First-principles data

At the r2SCAN+rVV10 level, AlCl3 adsorbed on bare Ru(10-10) (coverage 1.09 per nm², intact) shows a q_ads (Bader, net) of 0.14 e and an adsorption-induced work function change of 0.01 eV.

At the r2SCAN meta-GGA level, an oxygen vacancy in a stack of a-HfO₂ between two TiN(001) electrodes (interface #1, 4.3 Å from the electrode's outermost atomic layer, in amorphous HfO₂, CN = 2 (Hf), 8.6×10¹³/cm²) (remark: one site in one model; only metastable here; only its sign was checked against measurements) shows a ΔSBH for electrons (positive = increase in effective work function) of -0.07 eV.

According to B2GP-PLYP-D3(BJ)//ωB97X-D3(BJ), the gas-phase ion-pair formation e⁻ + Te(NMe2)(OH) → Te(NMe2)⁺ + OH⁻ + e⁻ (remark: not checked against measurements) has a minimum energy thermochemically required for the reaction at 0 K of 8.34 eV.

At the rev-vdW-DF2 level, the decomposition of chemisorbed or physisorbed AlHF₂ to surface-bound AlF₂ and H on Al/Ni-terminated NiAl(110) shows a d(Al–H) at the transition state for the bond being cleaved of 2.48 Å, an imaginary frequency of the transition state (magnitude, rigid slab) of 233 1/cm, a net QTAIM charge on the adsorbate in the transition state of -0.18 e and a change in forward activation energy on including zero-point energy of -0.05 eV.

At the harmonic transition-state theory on r2SCAN+rVV10//rev-vdW-DF2 level, Si(CH₃)₃* dissociation into Si(CH₃)₂* and CH₃* on Mo(110) (remark: the same calculation in rev-vdW-DF2 missed its lab check on barriers) shows a decadic logarithm of the forward rate coefficient in s⁻¹ at 200 °C of 7.8, a decadic logarithm of the forward rate coefficient in s⁻¹ at 300 °C of 8.7, a decadic logarithm of the forward rate coefficient in s⁻¹ at 400 °C of 9.3 and a log10 of the backward rate constant in site⁻¹ s⁻¹ at 300 °C and unit coverages of 4.0.

At the r2SCAN-D4//ωB97X-D3(BJ) level, the gas-phase dissociation La(tBu)Cl2 → LaCl2 + tBu (remark: not checked against measurements) shows an energy required to break the bond at T = 0 K of 2.26 eV.

At the r2SCAN meta-GGA level, an O atom (bonded to 1 Ga and 2 Zn; 1.67 Å from the defect) at interstitial H (charge -1; as a hydroxyl; nearest metals Zn at 2.4 Å, Ga at 2.5 Å, Ga at 2.7 Å, Zn at 2.9 Å and Zn at 2.9 Å) in amorphous form of InGaZnO₄ (remark: not checked against measurements; a learned potential made the glass; it may ionize in a larger cell; metals trap two of the electrons, and in HSE06 such forms are almost never as stable as charge +1; without the cell's charged background, about 0.2 eV higher per unit of positive charge; with the core hole its sign may differ) shows an initial-state O 1s core-level binding energy shift relative to the O average in the defect-free film of 0.37 eV and a ΔE_B(O 1s, initial state) with respect to the same site in the defect-free cell of 0.42 eV.

At the rev-vdW-DF2 level, Sn(OMe)4 adsorbed on bare Cu(111) (undissociated, 1.14 molecules/nm²) (remark: the same calculation in r2SCAN+rVV10 missed its lab check; partly dissociated, with a bond stretched by over 18%) shows an adsorption energy (negative if bound) of -2.46 eV.

According to transition-state theory on optB88-vdW//r2SCAN+rVV10, Ge2H6 adsorbed on clean p(2×2)-reconstructed Ge(100) surface with asymmetric dimers (1.28 nm² supercell) (remark: not checked against measurements) has an E_a(molecular desorption, 250 °C) in the Arrhenius rate law of 0.51 eV, a log10(k_des/s⁻¹) for molecular desorption at 150 °C of 9.8, a log10(k_des/s⁻¹) for molecular desorption at 250 °C of 11.0, a log10(k_des/s⁻¹) for molecular desorption at 350 °C of 11.8 and a log10(k_des/s⁻¹) for molecular desorption at 450 °C of 12.3.

At the r2SCAN+rVV10 level, a 6-atom Ni cluster on hydroxylated α-Al₂O₃(0001), with 15.3 bridging OH per nm² (not reacted with the substrate) (remark: this method missed its lab check; the flat form isn't level) shows an energy of the heaped or upright form less the flat-lying form of 0.03 eV.

At the rev-vdW-DF2 level, the band of the umbrella of CH3 bonded to N (3 modes per cell) at the reacting site after the step O-H* + Hf(NEtMe)4 → O-Hf(NEtMe)3* + HNEtMe on α-cristobalite SiO2(101) with 4.9 single silanols per nm² (1.6 nm² cell) (remark: not checked against measurements; the product may have lower forms) shows an infrared intensity I_⊥ (per cell, field perpendicular to the surface plane) of 1.7 km/mol.

According to LDA on r2SCAN+rVV10 geometries, a short-circuited MoN(0001)/AlN(0001)/MoN(0001) capacitor with a wurtzite film and Mo-terminated electrodes (thickness = 8 cation planes, misfit strain applied to the NiAs-type MoN electrodes, abrupt interfaces and a single domain assumed) (remark: the same calculation in HSE06 missed its lab check) has an electron Schottky barrier height with polarization pointing away from the interface of 2.10 eV, an E_C − E_F at the interface that the polarisation points towards of 2.72 eV, an E_F − E_V at the interface that the polarisation points away from of 2.24 eV and a p-type SBH (polarization into the interface) of 1.62 eV.

According to RPBE//r2SCAN+rVV10, the reaction Al(CH3)2* + F* → Al vacancy + AlF(CH3)2(g) at a top Al atom (originally bonded to 5 F) on amorphous AlF3 (1.39 nm² cell) (remark: not checked against measurements; a state may be metastable; one site of one small amorphous model) has a desorption energy of the volatile etch product of 1.03 eV.

At the PBE0-D3(BJ) level, the gas-phase reaction SiMe3(iPr) → SiMe3 + iPr shows a Si-L bond length in the reactant (L = leaving ligand, bound through C) of 1.893 Å, a total WMBO to the leaving ligand of 0.85, a relaxed force constant of the bond that breaks of 265 N/m, a Σq_Bader over the atoms of the leaving ligand, reactant state of -0.70 e and a D_e to unrelaxed fragments of 386 kJ/mol.

At the HSE06 hybrid DFT level, interstitial Co in AlSb (space group F-43m) (remark: a lower state may be missing; a further charge may be stable; this method missed its lab check) shows a highest stable defect charge state of 1 e and a lowest stable defect charge state of 0.00 e.

According to LDA + Kubo-Greenwood on PBEsol geometries, Al randomly substituted for Ti in Al₃Ti (space group I4/mmm) (tetragonal D022, Ti-site defect fraction 25%, equivalent to 6.2 in every 100 lattice sites, static atoms, orientationally averaged) (remark: not checked against measurements) has a ρ_0 of 116 μΩ cm and a ρ_res/c (c = defect concentration) of 19 μΩ cm per % of sites.